First-principles data

[SevenNet-l3i5 (machine-learned potential)] CsCl-type AuMn, (111) in-plane biaxial strain of -1.5%: energy relative to the unstrained cell = 4.249 meV/atom, mean in-plane stress, positive in tension = -2.652 GPa
[DFT (PBEsol)] Hf4Zr3Sn [Pmm2], -1% uniaxial strain along [010]: volume = 22 Å³ per atom
[HSE06@PBE] cubic LaAlO3 [Pm-3m], +1.6% biaxial strain in the (001) plane: calculated smallest direct gap = 5.108 eV [measured: unstrained LaAlO3 (perovskite, R-3c): band gap 5.6 eV]
[DFT-LDA] trigonal SnGe9Si6 [P3m1, trigonal] (remark: doubtful: it includes the strain energy of another functional's geometry): formation energy = 0.1 eV per atom
[PET-OMat-S (machine-learned potential)] WMo3N4 [P2/m]: shear modulus (Hill average) = 217.9 GPa, Young's modulus (Hill average) = 540.7 GPa
[MACE-MPA-0 (machine-learned potential)] Hf3Nb5N8 [Fmm2]: formation energy = -1.4 eV per atom
[DFT (PBEsol)] anti-NiAs-type NbN, (0001) in-plane biaxial strain of +0.8%: density of states within about 0.2 eV of the Fermi level = 0.213 states/eV per atom, mean Fermi velocity = 4.768 10⁵ m/s, energy relative to the unstrained cell = 3.019 meV/atom, mean in-plane stress, positive in tension = 5.813 GPa
[r2SCAN+D3(BJ)] trigonal Sn2TaS5Se [P3m1, trigonal]: formation energy = -0.7 eV per atom